When Zr$_{2}$WTi$_{2}$C$_{5}$ (R3m) (R3m order with 25% unlike pairs) is calculated with HSE06 hybrid DFT (remark: doubtful: it includes the strain energy of another functional's geometry), the energy relative to the R-3m order with 0% unlike pairs is 7.603 meV/atom. We ran HSE03 on Bi$_{2}$Sb$_{2}$Se$_{3}$Te$_{3}$ (R-3m) (R-3m order with 20% unlike pairs) (remark: doubtful: it includes the strain energy of another functional's geometry) and found that its energy relative to the R-3m order with 0% unlike pairs is 4.204 meV/atom. When Sc$_{2}$In$_{2}$AlN$_{5}$ (R3m) (R3m order with 25% unlike pairs) is calculated with DFT (PBEsol), the energy relative to the R-3m order with 0% unlike pairs is 11.57 meV/atom. We ran r²SCAN+D3(BJ) on ScInSeTe$_{2}$ (R-3m) (R-3m order with 33% unlike pairs) and found that its energy relative to the R-3m order with 0% unlike pairs is 16.96 meV/atom.